Calculated properties

## Sr₃In₃Sn₂ [Cmcm]
DFT (r2SCAN) results
Drude plasma frequency: 2.42 eV
root-mean-square Fermi velocity: 3.85 ×10⁵ m/s
figure of merit ρ_0λ: 35.5 ×10⁻¹⁶ Ω m²
smallest principal plasma frequency: 1.22 eV
maximum plasma frequency: 2.90 eV
ρ_0λ along the best axis: 26.2 ×10⁻¹⁶ Ω m²

## Ni2PdBi4 [C2/m]
DFT (r2SCAN) results
Drude plasma frequency: 4.53 eV
root-mean-square Fermi velocity: 6.29 ×10⁵ m/s
figure of merit ρ_0λ: 16.2 ×10⁻¹⁶ Ω m²
smallest principal plasma frequency: 3.21 eV
maximum plasma frequency: 5.44 eV
ρ_0λ along the best axis: 11.9 ×10⁻¹⁶ Ω m²

## NiSiTe [Pca2₁]
DFT (r2SCAN) results
Drude plasma frequency: 1.48 eV
root-mean-square Fermi velocity: 3.50 ×10⁵ m/s
figure of merit ρ_0λ: 81.7 ×10⁻¹⁶ Ω m²
smallest principal plasma frequency: 1.38 eV
maximum plasma frequency: 1.62 eV
ρ_0λ along the best axis: 66.2 ×10⁻¹⁶ Ω m²

## CaPdBi₂ [Cmcm]
r²SCAN+rVV10 results
Drude plasma frequency: 4.27 eV
root-mean-square Fermi velocity: 6.31 ×10⁵ m/s
figure of merit ρ_0λ: 18.3 ×10⁻¹⁶ Ω m²
smallest principal plasma frequency: 3.16 eV
maximum plasma frequency: 5.65 eV
ρ_0λ along the best axis: 11.0 ×10⁻¹⁶ Ω m²

## Pr₃Al₄Si₆ [P-3m1]
DFT (r2SCAN) results
Drude plasma frequency: 3.69 eV
root-mean-square Fermi velocity: 6.40 ×10⁵ m/s
figure of merit ρ_0λ: 25.5 ×10⁻¹⁶ Ω m²
smallest principal plasma frequency: 1.38 eV
maximum plasma frequency: 4.41 eV
ρ_0λ along the best axis: 18.3 ×10⁻¹⁶ Ω m²

## Sc3MgAu2 [Pmc21]
DFT (r2SCAN) results
Drude plasma frequency: 2.32 eV
root-mean-square Fermi velocity: 2.55 ×10⁵ m/s
figure of merit ρ_0λ: 25.6 ×10⁻¹⁶ Ω m²
smallest principal plasma frequency: 1.66 eV
maximum plasma frequency: 3.17 eV
ρ_0λ along the best axis: 15.3 ×10⁻¹⁶ Ω m²

## ThCr₂Ge₂ [I4/mmm]
DFT (r2SCAN) results
Drude plasma frequency: 2.19 eV
root-mean-square Fermi velocity: 3.23 ×10⁵ m/s
figure of merit ρ_0λ: 34.4 ×10⁻¹⁶ Ω m²
smallest principal plasma frequency: 2.06 eV
maximum plasma frequency: 2.26 eV
ρ_0λ along the best axis: 32.7 ×10⁻¹⁶ Ω m²

## Hf₄SnAsN₂ [P-6m2]
DFT (r2SCAN) results
Drude plasma frequency: 4.63 eV
root-mean-square Fermi velocity: 7.06 ×10⁵ m/s
figure of merit ρ_0λ: 16.8 ×10⁻¹⁶ Ω m²
smallest principal plasma frequency: 2.80 eV
maximum plasma frequency: 5.32 eV
ρ_0λ along the best axis: 12.8 ×10⁻¹⁶ Ω m²

## SrPd₂Ag₄ [I4/mmm]
DFT (r2SCAN) results
Drude plasma frequency: 4.47 eV
root-mean-square Fermi velocity: 6.85 ×10⁵ m/s
figure of merit ρ_0λ: 17.7 ×10⁻¹⁶ Ω m²
smallest principal plasma frequency: 3.86 eV
maximum plasma frequency: 4.74 eV
ρ_0λ along the best axis: 15.4 ×10⁻¹⁶ Ω m²

## Nd₃Pt₂ [R-3]
DFT (r2SCAN) results
Drude plasma frequency: 2.07 eV
root-mean-square Fermi velocity: 2.19 ×10⁵ m/s
figure of merit ρ_0λ: 27.6 ×10⁻¹⁶ Ω m²
smallest principal plasma frequency: 2.03 eV
maximum plasma frequency: 2.09 eV
ρ_0λ along the best axis: 27.4 ×10⁻¹⁶ Ω m²

## Cu₃MgCo₄O₁₂ [Im-3]
r²SCAN+U results
Drude plasma frequency: 1.46 eV
root-mean-square Fermi velocity: 1.43 ×10⁵ m/s
figure of merit ρ_0λ: 34.5 ×10⁻¹⁶ Ω m²
spin polarization of the current: -33 %

## Hf₂Pt₉Ga [P4/mmm]
DFT (r2SCAN) results
Drude plasma frequency: 2.78 eV
root-mean-square Fermi velocity: 3.71 ×10⁵ m/s
figure of merit ρ_0λ: 26.5 ×10⁻¹⁶ Ω m²
smallest principal plasma frequency: 2.52 eV
maximum plasma frequency: 2.90 eV
ρ_0λ along the best axis: 24.3 ×10⁻¹⁶ Ω m²

## PdCu₉Au₂ [P4/mmm]
DFT (r2SCAN) results
Drude plasma frequency: 6.25 eV
root-mean-square Fermi velocity: 9.53 ×10⁵ m/s
figure of merit ρ_0λ: 12.8 ×10⁻¹⁶ Ω m²
smallest principal plasma frequency: 6.06 eV
maximum plasma frequency: 6.34 eV
ρ_0λ along the best axis: 12.2 ×10⁻¹⁶ Ω m²

## Ti4Mn2Zn3C3 [C2/c]
DFT (r2SCAN) results
Drude plasma frequency: 2.50 eV
root-mean-square Fermi velocity: 2.87 ×10⁵ m/s
figure of merit ρ_0λ: 25.0 ×10⁻¹⁶ Ω m²
smallest principal plasma frequency: 1.39 eV
maximum plasma frequency: 3.03 eV
ρ_0λ along the best axis: 18.1 ×10⁻¹⁶ Ω m²

## ZrMn₃Rh₄ [Im-3m]
DFT (r2SCAN) results
Drude plasma frequency: 4.24 eV
root-mean-square Fermi velocity: 4.77 ×10⁵ m/s
figure of merit ρ_0λ: 15.2 ×10⁻¹⁶ Ω m²
spin polarization of the current: 2 %

## La₃Ag₂Al₇ [R-3m]
DFT (r2SCAN) results
Drude plasma frequency: 3.33 eV
root-mean-square Fermi velocity: 4.62 ×10⁵ m/s
figure of merit ρ_0λ: 23.2 ×10⁻¹⁶ Ω m²
smallest principal plasma frequency: 2.81 eV
maximum plasma frequency: 3.57 eV
ρ_0λ along the best axis: 20.0 ×10⁻¹⁶ Ω m²

## Y₅Bi₃ [Pnma]
r²SCAN+rVV10 results
Drude plasma frequency: 0.95 eV
root-mean-square Fermi velocity: 1.60 ×10⁵ m/s
figure of merit ρ_0λ: 95.0 ×10⁻¹⁶ Ω m²
smallest principal plasma frequency: 0.72 eV
maximum plasma frequency: 1.11 eV
ρ_0λ along the best axis: 74.7 ×10⁻¹⁶ Ω m²

## Ti₅TaC₃ [C2/m]
DFT (r2SCAN) results
Drude plasma frequency: 3.26 eV
root-mean-square Fermi velocity: 3.19 ×10⁵ m/s
figure of merit ρ_0λ: 15.8 ×10⁻¹⁶ Ω m²
smallest principal plasma frequency: 2.97 eV
maximum plasma frequency: 3.57 eV
ρ_0λ along the best axis: 13.0 ×10⁻¹⁶ Ω m²

## BaCd₁₁ [I4₁/amd]
DFT (r2SCAN) results
Drude plasma frequency: 3.67 eV
root-mean-square Fermi velocity: 7.70 ×10⁵ m/s
figure of merit ρ_0λ: 30.6 ×10⁻¹⁶ Ω m²
smallest principal plasma frequency: 3.31 eV
maximum plasma frequency: 3.84 eV
ρ_0λ along the best axis: 28.5 ×10⁻¹⁶ Ω m²

## ErAgSn [P-62m]
DFT (r2SCAN) results
Drude plasma frequency: 1.68 eV
root-mean-square Fermi velocity: 4.38 ×10⁵ m/s
figure of merit ρ_0λ: 78.0 ×10⁻¹⁶ Ω m²
smallest principal plasma frequency: 1.38 eV
maximum plasma frequency: 2.17 eV
ρ_0λ along the best axis: 50.6 ×10⁻¹⁶ Ω m²

## FePd₂Pt₅ [I4/mmm]
DFT (r2SCAN) results
Drude plasma frequency: 4.76 eV
root-mean-square Fermi velocity: 3.81 ×10⁵ m/s
figure of merit ρ_0λ: 10.1 ×10⁻¹⁶ Ω m²
smallest principal plasma frequency: 3.72 eV
maximum plasma frequency: 5.20 eV
ρ_0λ along the best axis: 8.85 ×10⁻¹⁶ Ω m²

## La₂MgSi₂ [P4/mbm]
DFT (r2SCAN) results
Drude plasma frequency: 2.37 eV
root-mean-square Fermi velocity: 3.85 ×10⁵ m/s
figure of merit ρ_0λ: 35.4 ×10⁻¹⁶ Ω m²
smallest principal plasma frequency: 2.29 eV
maximum plasma frequency: 2.51 eV
ρ_0λ along the best axis: 31.4 ×10⁻¹⁶ Ω m²

## YV6Ge6 [P6/mmm]
DFT (r2SCAN) results
Drude plasma frequency: 2.36 eV
root-mean-square Fermi velocity: 3.45 ×10⁵ m/s
figure of merit ρ_0λ: 31.6 ×10⁻¹⁶ Ω m²
smallest principal plasma frequency: 1.34 eV
maximum plasma frequency: 2.73 eV
ρ_0λ along the best axis: 24.2 ×10⁻¹⁶ Ω m²

## TaNi₇P₂ [I4/mmm]
DFT (r2SCAN) results
Drude plasma frequency: 3.38 eV
root-mean-square Fermi velocity: 2.52 ×10⁵ m/s
figure of merit ρ_0λ: 13.6 ×10⁻¹⁶ Ω m²
smallest principal plasma frequency: 2.31 eV
maximum plasma frequency: 3.81 eV
ρ_0λ along the best axis: 10.7 ×10⁻¹⁶ Ω m²